PET-OMAD-S (machine-learned potential) predicts that Hf2Zr2CN3 [Imm2] (-2% biaxial strain in the (010) plane) has a strain energy of 18.73 meV atom⁻¹ and an average in-plane stress (tensile positive) of -13.41 GPa.

MACE-MPA-0 (machine-learned potential) predicts that Mg6SnZnSe8 (magnesium tin zinc selenide) [C2/m, No. 12] (ε_biax = -3% in the (001) plane) has a strain energy of 14.92 meV atom⁻¹ and an average in-plane stress (tensile positive) of -3.846 GPa.

PET-OMat-S (machine-learned potential) predicts that HfSnO4 [Cmmm] (-0.75% biaxial strain in the (001) plane) has a strain energy of 1.444 meV atom⁻¹ and an average in-plane stress (tensile positive) of -2.447 GPa.

PET-OMat-S (machine-learned potential) gives Ge2Bi2Te5 [Cm] (+2% biaxial strain in the (100) plane) a strain energy of 5.790 meV atom⁻¹ and an average in-plane stress (tensile positive) of 1.284 GPa.

PET-OMAD-S (machine-learned potential) predicts that WTiO4 (tungsten titanium oxide) [Cmmm, No. 65] (uniaxial strain ε = -2% along [100]) has a strain energy of 6.435 meV atom⁻¹ and a uniaxial stress σ (positive in tension) of -9.660 GPa.

MACE-MPA-0 (machine-learned potential) gives Ni8GeSi7 [Pm, No. 6] (ε_biax = -1% in the (100) plane) a strain energy of 1.926 meV atom⁻¹ and an average in-plane stress (tensile positive) of -2.552 GPa.

PET-OMAD-S (machine-learned potential) predicts that HfNbO4 [Pmmn] (+1.5% biaxial strain in the (001) plane, other dimensions held) has a strain energy of 8.772 meV atom⁻¹ and an average in-plane stress (tensile positive) of 8.626 GPa.

MACE-MPA-0+D3(BJ) (machine-learned potential) gives Mg4ZrTiO8 (magnesium zirconium titanium oxide) [C2/m, No. 12] (ε = +4.5% along [001], all other strain components zero) a strain energy of 20.36 meV atom⁻¹ and a uniaxial stress σ (positive in tension) of 12.21 GPa.

DFT-PBE gives K2CdSe2O6 [R-3m] (-0.5% biaxial strain in the (0001) plane) a strain energy of 0.408 meV atom⁻¹ and an average in-plane stress (tensile positive) of -0.585 GPa.

PET-MAD-S 1.6 (machine-learned potential) gives Ba2LaTaO6 (barium lanthanum tantalum oxide) [C2/m, No. 12] (ε_biax = -2% in the (001) plane) a strain energy of 6.839 meV atom⁻¹ and an average in-plane stress (tensile positive) of -3.437 GPa.

DFT-PBEsol gives rutile germanium(IV) oxide [P42/mnm, No. 136] (uniaxial strain ε = +0.8% along [100]) a strain energy of 0.298 meV atom⁻¹ and a uniaxial stress σ (positive in tension) of 1.451 GPa.

SevenNet-l3i5 (machine-learned potential) predicts that ScBN2 [C2/m, No. 12] (ε_biax = -2.4% in the (001) plane) has a strain energy of 16.07 meV atom⁻¹ and an average in-plane stress (tensile positive) of -10.92 GPa.

MACE-MPA-0+D3(BJ) (machine-learned potential) predicts that ScIn2AlO6 (scandium indium aluminum oxide) [R3, No. 146] ((0001)-plane biaxial strain: +2.4%, cell clamped out of plane) has a strain energy of 17.71 meV atom⁻¹ and an average in-plane stress (tensile positive) of 9.771 GPa.

Tersoff (force field) predicts that gallium monoarsenide (uniaxial strain ε = -2% along [001]) has a strain energy of 2.700 meV atom⁻¹ and a uniaxial stress σ (positive in tension) of -1.882 GPa.

PET-OMat-S+D3(BJ) (machine-learned potential) predicts that In2GaSe2S [Cm, No. 8] (ε_biax = +2.4% in the (100) plane) has a strain energy of 4.752 meV atom⁻¹ and an average in-plane stress (tensile positive) of 1.150 GPa.

DFT-PBE gives wurtzite SiGe [P63mc, No. 186] (ε = -3.6% along [0001], all other strain components zero) a strain energy of 16.96 meV atom⁻¹ and a uniaxial stress σ (positive in tension) of -7.057 GPa.

DFT-PBEsol gives In2BAlN4 [I-4, No. 82] (ε_biax = +1% in the (001) plane) a strain energy of 1.576 meV atom⁻¹ and an average in-plane stress (tensile positive) of 2.335 GPa.

MACE-MPA-0 (machine-learned potential) gives the Mn-Co-Sn compound MnCoSn4 [I422, No. 97] (ε_biax = +1.5% in the (110) plane) a strain energy of 4.109 meV atom⁻¹ and an average in-plane stress (tensile positive) of 2.176 GPa.

PET-MAD-S 1.6 (machine-learned potential) gives InGa2Sb3 (indium gallium antimonide) [Imm2, No. 44] (ε_biax = -1% in the (001) plane) a strain energy of 1.320 meV atom⁻¹ and an average in-plane stress (tensile positive) of -0.696 GPa.

PET-OMat-S (machine-learned potential) gives WMoN2 (tungsten molybdenum nitride) [P-3m1, No. 164] (shear strain of +1.5% between the [1-100] and [0001] directions) a strain energy of 2.164 meV atom⁻¹ and a τ of 4.337 GPa.

optB88-vdW predicts that Ti2Pt2GeSi [R3m] (-0.8% biaxial strain in the (0001) plane) (remark: doubtful: it includes the strain energy of another functional's geometry) has a strain energy of 2.414 meV atom⁻¹.

PET-OMat-S (machine-learned potential) predicts that Al7PAs6 [R3m, No. 160] (ε = +2.4% along [0001], all other strain components zero) has a strain energy of 5.654 meV atom⁻¹ and a uniaxial stress σ (positive in tension) of 3.222 GPa.

DFT (LDA) predicts that wurtzite CdSe [P63mc] (+1.6% biaxial strain in the (0001) plane) has a strain energy of 3.652 meV atom⁻¹ and an average in-plane stress (tensile positive) of 1.428 GPa.

DFT-PBEsol gives AlGaAs2 [P-4m2] (+1.6% biaxial strain in the (001) plane) a strain energy of 3.793 meV atom⁻¹ and an average in-plane stress (tensile positive) of 1.683 GPa.

Stillinger-Weber (force field) gives a sheet of W2S3Se (+1.5% biaxial strain in its plane) a strain energy of 6.100 meV atom⁻¹ and an average in-plane stress (tensile positive) of 2.165 N/m.

MACE-MPA-0 (machine-learned potential) predicts that Mn2FeO3 (manganese iron oxide) [P2/m, No. 10] (ε_biax = -0.75% in the (001) plane) has a strain energy of 1.148 meV atom⁻¹ and an average in-plane stress (tensile positive) of -2.139 GPa.

PET-OMat-S (machine-learned potential) predicts that scheelite-type yttrium chromate(V) (ε_biax = +1% in the (001) plane) has a strain energy of 2.019 meV atom⁻¹ and an average in-plane stress (tensile positive) of 2.566 GPa.

MACE-MPA-0 (machine-learned potential) predicts that Pb2Si (lead silicide) [Imm2, No. 44] (uniaxial strain ε = +1.5% along [100]) has a strain energy of 0.570 meV atom⁻¹ and a uniaxial stress σ (positive in tension) of 0.369 GPa.

PET-OMat-S (machine-learned potential) predicts that Pb2ZrNbO6 (lead zirconium niobium oxide) [P4/mmm, No. 123] (shear strain of +3.6% between the [110] and [001] directions) (remark: doubtful: the cells may differ in a second way, such as a distortion that only some of them made, so their differences needn't come from the stated change) has a strain energy of 2.697 meV atom⁻¹ and a τ of 2.025 GPa.

MACE-MPA-0 (machine-learned potential) gives GaAlO3 (gallium aluminum oxide) [Cm, No. 8] ((001)-plane biaxial strain: +2.25%, cell clamped out of plane) a strain energy of 12.64 meV atom⁻¹ and an average in-plane stress (tensile positive) of 8.368 GPa.

DFT-PBE predicts that Cd3F2Br2Cl2 [Fmmm, No. 69] (uniaxial strain ε = -0.5% along [001]) has a strain energy of 0.103 meV atom⁻¹ and a uniaxial stress σ (positive in tension) of -0.157 GPa.

SevenNet-l3i5 (machine-learned potential) predicts that HfZrO4 [Pmmn] (+1.6% uniaxial strain along [100]) has a strain energy of 1.733 meV atom⁻¹ and a uniaxial stress σ (positive in tension) of 3.009 GPa.